Simulation summary

| Formula | Symmetry | Case | Method | Remark | ΔE_B(O 1s) relative to the same site in the perfect lattice [eV] | O 1s core-level shift with respect to the site-averaged pristine bulk value [eV] |
|---|---|---|---|---|---|---|
| IGZO | P2/m | v_In-N_O, Ga and Zn ordered in rows, charge +2, on the In site with 6 O at 2.15 to 2.21 Å and the O site with 1 Ga at 1.94 Å and 3 In at 2.21 to 2.23 Å, atom: O with 1 N at 1.27 Å and 2 In at 2.38 to 2.45 Å, 1.3 Å from the defect | PBEsol ΔSCF on r²SCAN geometries | such values missed their lab check; less sure, as charge may have moved towards the hole | 3.24 | 3.01 |